[transition-state theory on rev-vdW-DF2//r2SCAN+rVV10] bare Ru(0001), reaction BuPO3H2 → O2P(OH)Bu* + H* (by O-H scission; BuPO3H2 = butylphosphonic acid), 1.01 nm² cell, gas at 10 Pa (remark: this method missed its lab check on sticking probabilities): log10 of the net turnover frequency in s⁻¹ at 150 °C, neglecting competing reactions = 4.3, log10 of the net turnover frequency in s⁻¹ at 250 °C, neglecting competing reactions = 4.3, log10 of the net turnover frequency in s⁻¹ at 350 °C, neglecting competing reactions = 4.3, log10 of the net turnover frequency in s⁻¹ at 450 °C, neglecting competing reactions = 4.2
[PW6B95-D3(BJ)//ωB97X-D3(BJ)] the gas-phase ligand exchange SiHCl3 + SiH2I2 → SiHCl2I + SiH2ClI (remark: not checked against measurements): H(TS) − H(separated reactants) at 298 K on the singlet (S = 0) surface = 150.7 kJ mol⁻¹
[r2SCAN-D4/SMD//B3LYP-D4] the aqueous cleavage of the Si-C bond of Si(CH3)2(OH)-CH3 (a cluster model of a low-k organosilicate) by water, 3 further explicit waters, in pure water, an alternative to the lowest path found, direct path with no adduct (remark: this method missed its lab check): effective activation Gibbs energy at 25 °C (maximum rise above the lowest preceding minimum, reactants included) = 185.5 kJ mol⁻¹
[DFT (r2SCAN)] amorphous In-Ga-Zn oxide (In:Ga:Zn = 5:1:3) (remark: a learned potential made the glass): population of 3-fold Zn sites as a share of all Zn = 1 %, population of 4-fold Zn sites as a share of all Zn = 75 %, population of 5-fold Zn sites as a share of all Zn = 24 %, population of 6-fold Zn sites as a share of all Zn = 1 %
[rev-vdW-DF2] OH adsorbed on Mo(110) precovered with 1.7 (CH3)3CN per nm², 1.75 nm² cell (remark: this method missed its lab check on clean surfaces): formation energy relative to H₂O(g) and H₂(g) = -1.40 eV
[DFT (r2SCAN)] non-crystalline In–Ga–Zn oxide with [In]:[Ga]:[Zn] = 1:1:2, In atom (with a share of the trapped electrons; neighbours O at 2.07, 2.10 and 2.30 Å; nearest metal In at 2.78 Å; 3.05 Å from the defect) at an O vacancy holding one H (charge -1; as H on metal; the missing O was bonded to 3 In and 1 Zn; nearest metals Zn at 1.9 Å, In at 2.2 Å, In at 2.6 Å, In at 3.1 Å and Zn at 3.7 Å) (remark: a learned potential made the glass; metals trap two of the electrons, and in HSE06 such forms are almost never as stable as charge +1; includes a lasting rearrangement of the glass): change in atomic-sphere s occupancy Δn_s (same atom, with the defect minus without) = 0.20
[RPBE//r2SCAN+rVV10] hydrogen-terminated Si(001)-2×1 surface with SB steps in the non-rebonded configuration, reaction Si2H6(g) + H* → Si2H5* + H2(g) (exchange with a surface group; the molecule's Si atom gives one of its own H atoms to the leaving group, and takes the surface's) at a surface Si atom at a step's edge, A = 4.73 nm² per surface cell (remark: not checked against measurements): E_a from the adsorbed state = 2.04 eV, E_TS relative to separated reactants = 2.27 eV, E_a,rev (from adsorbed products) = 1.89 eV, overall energy barrier including desorption (largest rise from any state to a later one) = 2.27 eV
[vdW-DF2] ethanol on the clean Cu(111) surface, molecularly adsorbed at 1.14 per nm² (remark: the same calculation in r2SCAN+rVV10 missed its lab check): electronic adsorption energy ΔE_ads, exothermic negative = -0.38 eV
[DFT (r2SCAN)] tetragonal Nb₄N₃ [I4/mmm, No. 139], Cu on the N site, most favorable crystallographically distinct site (remark: not checked against measurements): heat of solution of copper (references: bulk Cu, N₂) = 5.79 eV
[transition-state theory on PBEsol with r2SCAN+rVV10's prefactor] a single Cu adatom on two layers of pseudomorphic Pd on W(110) (remark: not checked against measurements; probably depends on the cell's size; the added element's arrangement is assumed; the prefactor is assumed, and may be tenfold off): single-path rate of place exchange between adatom and surface atom at 25 °C = 0.067 s⁻¹, single-path rate of place exchange between adatom and surface atom at 100 °C = 38 s⁻¹, single-path rate of place exchange between adatom and surface atom at 250 °C = 54000 s⁻¹, single-path rate of place exchange between adatom and surface atom at 400 °C = 3e+06 s⁻¹
[ωB97M-V//ωB97X-D3(BJ)] the gas-phase dissociative electron attachment e⁻ + AlBrI2 → AlI2⁻ + Br (remark: not checked against measurements): thermochemical threshold E_th(0 K) = 1.34 eV
[DFT (r2SCAN)] TaN [P-6m2], WC-type structure, in shear on (10-10) along [-12-10], other stresses relaxed: elastic strain energy per atom at a shear strain of 21% = 330.3 meV per atom, elastic strain energy per atom at a shear strain of 24.5% = 432.2 meV per atom, elastic strain energy per atom at a shear strain of 28% = 538.6 meV per atom, elastic strain energy per atom at a shear strain of 31.5% = 644.6 meV per atom
[ωB97M-V//ωB97X-D3(BJ)] gas-phase dissociative electron attachment e⁻ + AsHEt → AsEt⁻ + H (remark: not checked against measurements): thermochemical threshold E_th(0 K) = 2.11 eV
[r2SCAN with semicore states] low-density amorphous structure of InGaZnO₄ at 4.75 grams per cubic centimetre, O atom (bonded to 2 In and 2 Zn at 1.90 to 2.20 Å), sample 3, generated by quenching, no defect introduced (remark: such values missed their lab check; a learned potential made the glass): oxygen-17 quadrupolar coupling C_Q = 1.41 MHz
[HSE06 on r2SCAN geometries] InGaZnO4 (R3m) with Ge on 11.1% of the In sites (1.4×10²¹ cm⁻³), crystal with Ga and Zn in separate layers, periodic array of neutral dopants, at the undoped r2SCAN lattice, no spin-orbit coupling (remark: this method missed its lab check): Drude effective mass in the c direction of the dopant-free host with the same number of electrons in rigid bands = 0.534 m_0, optical effective mass perpendicular to the c axis (undoped host, rigid bands, same electron concentration) = 0.424 m_0
[HSE06 on r2SCAN+rVV10 geometries] a free-standing (100) film of 8 cation layers cut from tetragonal (P42/nmc) HfO2, indexed on a 3.6 × 3.6 × 5.2 Å cell, with 3 × (O replaced by NH) on each face per 37 Å² cell (remark: not checked against measurements; it may have no barrier to the lower form; sensitive to the arrangement of H; only metastable; the k-mesh can miss a band edge): ionisation energy (mean of both faces) = 5.20 eV, mean electron affinity of the two faces = 0.88 eV, calculated E_g (counting any surface states) = 4.32 eV
[DFT (PBEsol)] perovskite (SrTiO₃)_4 containing 3 substitutional Ba at Sr positions, lowest arrangement found, (001) film at +3% biaxial strain, space group Pmm2, pseudocubic axes a ≤ b, single domain at 0 K and fixed strain (remark: the same calculation in r2SCAN+rVV10 missed its lab check; for one orientation of the dopants; the cell is polar, so this may be a frozen ferroelectric's response; omits the quantum motion that keeps real SrTiO3 non-polar): out-of-plane ε_r between E = −1 and +1 MV/cm = 70.5, induced OOP polarization at a bias field of 1 MV/cm = 6.15 μC cm⁻², volumetric energy storage density (ESD) at 1 MV/cm applied across the film thickness = 3.01 J/cm³
[rev-vdW-DF2] isolated O adatom on an unsupported 1T-PtS₂ monolayer (remark: not checked against measurements): E_form (neutral, from O₂ gas) = -1.00 eV
[LAK on r2SCAN geometries] amorphous GaZnO_x (Ga/Zn = 1/2), O atom (bonded to 3 Zn; 2.87 Å from the defect) at interstitial H (charge +1; as a hydroxyl; nearest metals Ga at 2.4 Å, Zn at 2.4 Å, Zn at 2.4 Å, Zn at 2.7 Å and Zn at 2.9 Å) (remark: such values missed their lab check; a learned potential made the glass; includes a lasting rearrangement of the glass): oxygen-17 quadrupolar coupling C_Q = 4.52 MHz
[RPBE//r2SCAN+rVV10] amorphous HfF4, reaction HfI* + F* + SiI4(g) → HfI2* + SiFI3(g) at a top Hf atom (originally bonded to 6 F), 1.39 nm² cell (remark: not checked against measurements; one site of one small amorphous model): ligand uptake energy (negative = exothermic) = 0.29 eV
[LAK on r2SCAN geometries] a-Ga₂O₃, O atom (bonded to 3 Ga; to 4 Ga without the defect; 1.69 Å from the defect) at an O vacancy (charge +2; the missing O was bonded to 3 Ga; nearest metals Ga at 1.7 Å, Ga at 2.0 Å, Ga at 2.0 Å, Ga at 3.0 Å and Ga at 3.5 Å) (remark: such values missed their lab check; a learned potential made the glass; includes a lasting rearrangement of the glass): oxygen-17 quadrupolar coupling C_Q = 5.46 MHz
[HSE06 on r2SCAN+rVV10 geometries] Sc substituting for Al paired with an N vacancy at the 180° domain wall on (21-30) in wurtzite AlN, IDB* wall with one kink per 2.5 unit cells, moving by kink propagation, q = +1, defect sites (0.333, 0.667, 0) and (0.667, 0.333, 0) in the non-polar parent cell, wall area per defect 82 Å² (remark: not checked against measurements; uncorrected for its images' field, which can attract the wall): domain-wall step barrier through the defect, easier direction = 0.185 eV, activation energy of the single wall step that crosses the defect, taken in the harder direction = 0.188 eV, overall barrier to wall passage through the defect, lower-barrier direction = 1.386 eV, overall energy barrier for the domain wall to pass the defect, harder direction = 1.404 eV
[PBE0-D3(BJ)//ωB97X-D3(BJ)] the gas-phase dissociative electron attachment e⁻ + SbCl2 → SbCl + Cl⁻ (remark: not checked against measurements): thermochemical threshold E_th(0 K) = -0.27 eV
[HSE06 + Boltzmann transport with a constant relaxation time] orthorhombic Rh₂Sb [Pnma, No. 62], r2SCAN-relaxed structure, b < a < c (remark: the same calculation in r2SCAN missed its lab check on Hall coefficients for a constant mean free path): normal Hall coefficient at 295 K (low field along a, negative for n-type conduction) = -0.492 ×10⁻¹⁰ m³/C, low-field ordinary Hall constant at 295 K for a field applied along the b direction (positive if hole-like) = 9.22 ×10⁻¹⁰ m³/C, low-field ordinary Hall coefficient R_H at 295 K for B ∥ c = 3.42 ×10⁻¹⁰ m³/C, low-field ordinary Hall constant at 295 K, averaged over field directions (positive if hole-like) = 4.05 ×10⁻¹⁰ m³/C
[ωB97M-V/SMD//B3LYP-D4 with 12 explicit outer waters plus a DLPNO-CCSD(T) correction found without them] F⁻ coordination to aqueous [GeF₅(H₂O)]⁻ that releases H₂O and forms [GeF₆]²⁻ (remark: the same calculation in ωB97M-V/SMD missed its lab check; the method's mean absolute error on like measurements is 2.3 log units): decadic logarithm of the complexation constant at 25 °C = 3.7
[CCSD(T)//ωB97X-D3(BJ)] the gas-phase dissociative ionization e⁻ + AsH(CF3) → AsH + CF3⁺ + 2 e⁻ (remark: not checked against measurements): thermochemical threshold E_th(0 K) = 11.50 eV
[r2SCAN+rVV10] GaAs(110), with one OH on each top Ga and one H on each top As, etch step *Ga + *OH + HF(g) + HF(g) → *Ga-F + HF(g) + H2O(g) (HF turning OH into H2O, with a second HF as the proton's relay), surface area of 1.35 nm² per cell (remark: not checked against measurements; the surface is metastable, as it has a lower form): total binding energy of the two co-adsorbed molecules before reaction (negative if bound) = -1.48 eV, reaction energy ΔE = E(separated products) − E(separated reactants) = -0.40 eV, reaction energy from the separated reactants to the adsorbed products, before desorption = -1.67 eV, energy required to desorb both product molecules into the gas phase = 1.27 eV
[r2SCAN + spin-orbit coupling] orthorhombic Ba₃Pt₄Al₄ [Cmcm, No. 63], r2SCAN-relaxed structure, b < a < c: ρ₀λ product along a (constant mean free path approximation) = 30.8 ×10⁻¹⁶ Ω m², ρλ along the b axis at constant λ = 46.5 ×10⁻¹⁶ Ω m², product of bulk resistivity and electron mean free path for current along c, with constant mean free path = 34.3 ×10⁻¹⁶ Ω m², product of bulk resistivity and electron mean free path ρ_0λ (constant λ, conductivity averaged over directions) = 36.1 ×10⁻¹⁶ Ω m²
[r2SCAN-D4//ωB97X-D3(BJ)] gaseous NbF2Cl2⁻, triplet, anion of: dichlorodifluoroniobium (remark: the singlet is spin-contaminated, so the true gap may differ much; a ground state's spin is unsure): triplet-to-singlet electronic energy change = -0.01 eV
[CCSD(T)//PBE0-D3(BJ)] gas-phase reaction cyclo[CH2CH2CH2CH2CH2CH2CHCH] → cyclo[CH2CH2CH2CH2CHCHCHCH] + H2 (remark: the same calculation in ωB97M-V missed its lab check on main-group barriers): activation enthalpy at 298 K (one step) = 272.4 kJ mol⁻¹
[DFT (r2SCAN)] Ti2AlC [P63/mmc], O trapped at a vacancy of Ti (remark: not checked against measurements; the lone vacancy reconstructs, with one Al atom moved from its own site to a site of Ti): log₁₀(N_vac/N_host) for a trapped O fraction of 0.5 at T = 100 °C = -9.8, log₁₀(N_vac/N_host) for a trapped O fraction of 0.5 at T = 400 °C = -5.7, log₁₀(N_vac/N_host) for a trapped O fraction of 0.5 at T = 800 °C = -3.8
[RPBE//rev-vdW-DF2] Ti(N(CH3)2)2(NH2) adsorbed on N/Ti-terminated TiN(100) (remark: the same calculation in rev-vdW-DF2 missed its lab check): reaction energy to form it from solid titanium and gaseous CH₄, NH₃ and H₂ = 3.41 eV